Simulation summary

## AgCu4NiIn2 (Pm)
r2SCAN results
average distance from the In site to its 12 nearest neighbors: 2.756 Å

## Cu4InAl (C2/m)
PBEsol results
average distance from the In site to its 12 nearest neighbors: 2.770 Å

## Ag7AuIn2Sb (Cm)
r2SCAN results
average distance from the In site to its 12 nearest neighbors: 2.998 Å